Compound	Space group	System	experiment	Functional	Remark	Result
RbFe2As2	I4/mmm	-	-	r²SCAN+rVV10	-	density 5.18 g/cm³; energy above competing phases -49 meV/atom; cohesive energy 3.72 eV/atom; states at Fermi level 0.38 per eV per atom
Mg1 Ni1 Si1	No. 91	NM calculation	-	r²SCAN	-	shear modulus 78 GPa; Young's modulus 194 GPa
Cs2 Pb3 S4	No. 146	-	-	r²SCAN	-	energy of formation -0.78 eV/atom
bismuthinite (Bi2S3)	No. 62	-	-	r²SCAN	-	energy given off on taking up O2 3.81 eV per molecule; mass that the first step takes up as O2 28.0 %
Cu1 Nb2 Se4	No. 156	-	-	r²SCAN+rVV10	-	energy of formation -0.85 eV/atom
F6 Fe2 Mg1	No. 65	-	-	r²SCAN+U	-	largest atomic moment 3.48 μB; magnetisation 0.44 T; lead of parallel spins over the best other order -8.3 meV per magnetic atom
Ba1 Fe2 Nd2 O7	No. 136	-	-	r²SCAN+U	4f moments left out	largest atomic moment 3.89 μB; magnetisation 0.00 T; lead of parallel spins over the best other order -259 meV per magnetic atom
Al2 Ca1 Ge2	No. 164	-	-	GGA-PBE	-	net moment 0.00 μB/atom
PbReO3	Imma	-	-	r²SCAN	-	density 11.50 g/cm³; energy above competing phases 107 meV/atom; cohesive energy 5.16 eV/atom
Ca1 I6 Ra2	No. 189	-	-	r²SCAN+rVV10	-	net moment 0.00 μB/atom
EuOs2As2	I4/mmm	-	-	r²SCAN	-	net moment 1.37 μB/atom
NaBiO3	Pnma	-	NaBiO3 (R-3): band gap = 2.53 eV	HSE	-	calculated band gap 1.48 eV
CsVN2	Cmce	-	-	HSE	-	calculated band gap 1.92 eV
Cs2 Mn1 Se2	No. 72	-	-	r²SCAN+rVV10	-	energy of formation -1.32 eV/atom
Ag1 F4 Mo1	No. 109	-	-	r²SCAN+U	-	net moment 0.00 μB/atom
Be1 Te1 Zr1	No. 166	-	-	rev-vdW-DF2	-	volume 21.1 Å³/atom